Simulation summary

calcium palladium aluminum silicide CaPdAlSi2 (#119), V_Pd^{×} center, pure-element reservoirs, 45-atom supercell by r²SCAN+SOC (remark: doubtful: it includes the strain energy of another functional's geometry) → formation energy 2.34 eV
rubidium calcium zinc selenide Rb2CaZn2Se4 (#12), (010)-oriented surface, thickness t = 8.2 Å by SevenNet-l3i5 (machine-learned potential) → surface energy 0.39 J/m²
La-Pt-Ga-Al compound LaPtGa2Al (#44), (100)-oriented surface, thickness t = 8.5 Å by r²SCAN → surface energy 1.30 J/m²
Cu-Sn-Bi compound CuSnBi (#216), Sb_Sn center, site fraction 1/8 by HSE06 → theoretical gap between filled and empty levels 0.000 eV